Simulation summary

Task: estimate the r²SCAN result for Y(Zr) in InSb2Zr (space group Amm2, orthorhombic) (1 in 6).
Answer: substitution energy E_sub -0.84 eV

Task: estimate the GGA-PBEsol result for Al5AsP3Sb (space group R3m, rhombohedral).
Answer: second-order elastic constant C44 34.11 GPa, VRH Poisson's ratio 0.274, empirical Vickers hardness estimate 5.988 GPa, polycrystalline longitudinal sound velocity 6.379 km/s, v_t (polycrystal) 3.558 km/s and θ_D from elastic constants 417.8 K

Q: What does HSE06 give for Be(Pt) in platinum (space group I4/mmm, tetragonal) (1 in 36)?
A: The substitution energy E_sub is -1.66 eV.

Q: What does r2SCAN+rVV10 give for the (0 0 1) surface of Ba2N2Ni (space group I4/mmm, tetragonal) (18.9 Å film)?
A: The γ_surf is 0.69 J/m^2.

Q: What does r²SCAN give for the (1 0 0) surface of In2O5Sr2 (space group C2/m, monoclinic) (9.6 Å film)?
A: The γ_surf is 0.68 J/m^2.

Task: estimate the GGA-PBEsol result for Mn(i)^{0} in AsMnPd5 (space group P4/mmm, tetragonal) (28-atom cell, from the pure elements).
Answer: E_form 0.70 eV

Q: What does r²SCAN give for V(Ca)^{0} in AuCa2Mg (space group P4/mmm, tetragonal) (32-atom cell)?
A: The average outward displacement of the defect's nearest neighbors is -0.106 angstrom and the greatest distance moved by any host atom is 1.639 angstrom.

Task: estimate the r2SCAN+D3(BJ) result for Pt4Si (space group P4/nmm, tetragonal).
Answer: mean atomic volume 15.2 Å^3/atom

Q: What does HSE06 give for the (100) surface of FrAlGe (space group P4/nmm) (10.8 Å film) (remark: doubtful: it includes the strain energy of another functional's geometry)?
A: The γ_surf is 0.35 J/m^2.

Q: What does HSE06 give for Cs2CdGeSO3 (space group P1)?
A: The mean atomic volume is 22.9 Å^3/atom.

Task: estimate the SG4 result for RhY2Zn6 (space group P-3m1, trigonal) (remark: doubtful: it includes the strain energy of another functional's geometry).
Answer: ΔH_f -0.39 eV per atom

Q: What does HISS give for the (0 1 0) surface of Cs2Ge3Te5 (space group C2/m, monoclinic) (4.3 Å film)?
A: The CBM depth below vacuum is 3.55 eV.

Q: What does HISS give for CaLa3Pt2 (space group Pmc21, orthorhombic)?
A: The N(E) within ~0.4 eV of E_F is 0.742 states/eV per atom.

Q: What does r²SCAN give for Cu3Pt2 (space group P4/mmm, tetragonal)?
A: The N(E) within ~0.4 eV of E_F is 0.714 states/eV per atom.

Task: estimate the r²SCAN result for the (100) surface of Ta6WC7 (space group C2/m) (9.8 Å film).
Answer: work function Φ 3.75 eV

Q: What does SevenNet-0 (machine-learned potential) give for NaGaSi (space group P63/mmc)?
A: The mean atomic volume is 23.5 Å^3/atom.

Q: What does SevenNet-0 (machine-learned potential) give for Cu(Ti) in A15 IrTi3 (1 in 24)?
A: The substitution energy E_sub is 0.41 eV.

Task: estimate the LDA result for Si(Sb) (site 3 of 3) in AlAs2Ga4Sb3 (space group Cm, monoclinic) (1 in 9) (remark: doubtful: it includes the strain energy of another functional's geometry).
Answer: substitution energy E_sub 0.75 eV

Q: What does HSE06 give for the (11-20) surface of PdNi3 (space group R-3m) (5.1 Å film)?
A: The net spin moment is 0.75 μ_B/atom.

Q: What does HSE06 give for Sc(Sn)^{0} (site 1 of 2) in Pt12ScSn3 (space group P4/mmm, tetragonal) (32-atom cell)?
A: The N(E) within ~0.4 eV of E_F is 0.406 states/eV per atom.

Q: What does r2SCAN+rVV10 give for the (1 1 0) surface of FeRuSnZr (space group F-43m, cubic) (11.1 Å film) (remark: doubtful: it includes the strain energy of another functional's geometry)?
A: The γ_surf is 2.06 J/m^2.

Q: What does r²SCAN give for Fe2Ga3In3Sc8 (space group I4/mmm, tetragonal)?
A: The ΔH_f is -0.43 eV per atom.

Q: What does optB86b-vdW give for Sb(Sn) (next to 4 Ag, 2 Cu and 8 Ni) in AgCu3Ni8Sn4 (space group P4/mmm, tetragonal) (1 in 8)?
A: The N(E) within ~0.4 eV of E_F is 0.550 states/eV per atom.

Q: What does HSE06 give for the (11-20) surface of C2Hf3NbSi2 (space group P3m1, trigonal) (6.4 Å film) (remark: doubtful: it includes the strain energy of another functional's geometry)?
A: The γ_surf is 2.35 J/m^2.

Task: estimate the MS-B86bl result for PdPtSeTe3 (space group P3m1, trigonal).
Answer: N(E) within ~0.2 eV of E_F 0.485 states/eV per atom

Q: What does r²SCAN give for Rh2RuZr3 (space group P4/mmm, tetragonal)?
A: The N(E) within ~0.4 eV of E_F is 0.756 states/eV per atom.

Q: What does r²SCAN give for the (1 1 0) surface of H6IrK2Na (space group Fm-3m, cubic) (11.3 Å film)?
A: The γ_surf is 0.50 J/m^2.

Task: estimate the r2SCAN+rVV10 result for Br6SeTl2 (space group I4/m, tetragonal) (remark: doubtful: it includes the strain energy of another functional's geometry).
Answer: ΔH_f -0.75 eV per atom

Q: What does PET-OMat-S (machine-learned potential) give for IrLa3Pd2Sn3 (space group P-62m, hexagonal)?
A: The lowest optical-branch frequency at the BZ center (negative for an imaginary mode) is 79.31 cm⁻¹.

Task: estimate the vdW-DF result for the (110) surface of CoPt3 (space group Pmmm) (8.8 Å film).
Answer: work function Φ 5.34 eV

Q: What does N12 give for Hf5Ru4V (space group P4/mmm, tetragonal) (remark: not the ground state; doubtful)?
A: The N(E) within ~0.2 eV of E_F is 0.644 states/eV per atom.

Task: estimate the r2SCAN+SOC result for Au2Pd3Sn2 (space group C2/m) (remark: doubtful: it includes the strain energy of another functional's geometry).
Answer: ΔH_f -0.30 eV per atom